DFT results

With GGA-PBEsol, we obtain for Mg3CdSTe3 in R3m (on the lattice of Mg3ZnSTe3) a static dielectric constant of 8.4.

Calculations on ferroelectric LiTaO3 in R3c (+3% uniaxial strain along [0001]) with r²SCAN yield a strain energy per atom of 6.872 meV/atom and an axial stress under uniaxial loading (tensile positive) of 7.040 GPa.